First-principles data

[r²SCAN] additional ruthenium atom in the amorphous Ta4N5 matrix, largest interstitial voids as initial sites, relaxed, arithmetic mean over sites (remark: this method missed its lab check; a learned potential made the glass; an estimate, as the glass settled further at some sites; the glass settled further at some sites; single hops understate the barrier to diffusion): solution energy at the saddle point of the lowest-barrier hop, relative to bulk Ru = 2.09 eV